DFT results

With r²SCAN+rVV10, we obtain for a 3-atom silver nucleus on the clean α-Al2O3(0001) surface (non-reacted adsorption configuration) (remark: this method missed its lab check; the flat form isn't level) an energy of the heaped or upright form less the flat-lying form of 0.20 eV. Calculations on a 2-atom Au cluster on monolayer WSe2 (unreacted with the surface) with PBEsol (remark: the same calculation in r2SCAN+rVV10 missed its lab check) yield an energy of the heaped or upright form less the flat-lying form of -0.31 eV. Calculations on a 4-atom Co cluster on Rh(111) (unreacted with the surface) with PBEsol (remark: the same calculation in r2SCAN+rVV10 missed its lab check) yield an energy of the heaped or upright form less the flat-lying form of 1.00 eV. Calculations on W_5/SiO2(101) (α-cristobalite, 4.9 NH2 nm⁻²) (non-reacted adsorption configuration) with r²SCAN+rVV10 (remark: this method missed its lab check; may include a change of the surface itself; rests on an intact structure that is metastable against reacting with the surface; the surface is metastable, as it has a lower form) yield an energy of the heaped or upright form less the flat-lying form of -3.79 eV. Calculations on a 5-atom Ir cluster on TiN(111) terminated by a complete NH layer at the positions of the next N layer (non-reacted adsorption configuration) with r²SCAN+rVV10 (remark: this method missed its lab check; a lower flat form between the capping groups may have been missed; rests on an intact structure that is metastable against reacting with the surface; an idealized termination) yield an energy of the heaped or upright form less the flat-lying form of -1.78 eV. Calculations on Mo6 cluster on Cu(111) (non-reacted adsorption configuration) with PBEsol (remark: the same calculation in r2SCAN+rVV10 missed its lab check; a larger cell may hold a lower, longer shape; rests on an intact structure that is metastable against reacting with the surface) yield an energy of the heaped or upright form less the flat-lying form of 0.25 eV. With rev-vdW-DF2, we obtain for Ni_3 cluster supported on a MoSe2 monolayer (non-reacted adsorption configuration) (remark: the same calculation in r2SCAN+rVV10 missed its lab check; rests on an intact structure that is metastable against reacting with the surface) an energy of the heaped or upright form less the flat-lying form of 0.56 eV. Calculations on Rh_4 on clean TiC(100) (non-reacted adsorption configuration) with r²SCAN+rVV10 (remark: this method missed its lab check; rests on an intact structure that is metastable against reacting with the surface) yield an energy of the heaped or upright form less the flat-lying form of 1.33 eV. With r²SCAN+rVV10, we obtain for a 4-atom nickel cluster on oxygen-covered Ru(0001) (1/4 monolayer, hcp hollows, 2×2) (non-reacted adsorption configuration) (remark: this method missed its lab check; rests on an intact structure that is metastable against reacting with the surface; the program warned about an electronic state; the slab's magnetism may be an artefact) an energy of the heaped or upright form less the flat-lying form of 1.01 eV. With r²SCAN+rVV10, we obtain for a 4-atom Au cluster on CH3-terminated Si(111), with one CH3 per top-layer Si atom (non-reacted adsorption configuration) (remark: this method missed its lab check; may include a change of the surface itself; the flat form may be barely stable, or a saddle) an energy of the heaped or upright form less the flat-lying form of -0.47 eV. Calculations on a 4-atom Mo cluster on Ag(111) (unreacted with the surface) with PBEsol (remark: the same calculation in r2SCAN+rVV10 missed its lab check; rests on an intact structure that is metastable against reacting with the surface) yield an energy of the heaped or upright form less the flat-lying form of 0.83 eV. With PBEsol, we obtain for a 2-atom Au cluster on bare distorted cubic TaN(100) (non-reacted adsorption configuration) (remark: the same calculation in r2SCAN+rVV10 missed its lab check; the heaped form may be barely stable, or a saddle; a soft, vacancy-free slab, unlike the real crystal) an energy of the heaped or upright form less the flat-lying form of 1.35 eV.